At the LDA level, a strontium atom occupying a rubidium lattice site (6-fold site) in Rb3RhH6 (Fm-3m) (1-in-12 replacement) (remark: doubtful: it includes the strain energy of another functional's geometry) shows a substitution energy of 0.68 eV. According to PBEsol, an arsenic atom occupying a tellurium lattice site in Na3TeF (R-3m) (1-in-7 replacement) has a substitution energy of 2.61 eV. At the PBEsol level, a zinc atom occupying a gallium lattice site in D03 Fe3Ga (1-in-8 replacement) shows a substitution energy of 0.80 eV. At the TM level, an oxygen atom occupying a fluorine lattice site in AgF3 (Im-3) (1-in-24 replacement) (remark: doubtful: it includes the strain energy of another functional's geometry) shows a substitution energy of 2.62 eV. According to r2SCAN, a phosphorus atom occupying a sulfur lattice site (site 3 of 6) in ordered Hg0.5Zn0.5S0.75Te0.25 (Pm) (1-in-12 replacement) (remark: doubtful) has a substitution energy of 1.04 eV. At the PET-OMat-S (machine-learned potential) level, a nickel atom occupying an aluminum lattice site (site 1 of 3) in MnAl6 (Cmcm) (1-in-24 replacement) shows a substitution energy of -0.45 eV. At the rVV10 level, Ni substituting for Au in AuSb2S2 (P-1) (1 in 6) shows a substitution energy of -0.18 eV. At the PBEsol level, a chlorine atom occupying an oxygen lattice site (5-fold site) in NaLiCO3 (P-62m) (1-in-18 replacement) shows a substitution energy of 3.85 eV.